First-principles data

Compound, Space group, Case, Method, Be magnetic moment in the lowest-energy configuration [μB], Relaxation volume in the lowest-energy state [Å^3], Shortest Be-C distance in the lowest-energy state [angstrom], Shortest Be-Ti distance in the lowest-energy state [angstrom]
TiC (titanium carbide), Fm3̄m, "vacancy-mediated Be diffusion, on C's site, paired with a vacancy of C", r²SCAN, 0, 10.1, 1.78, 2.12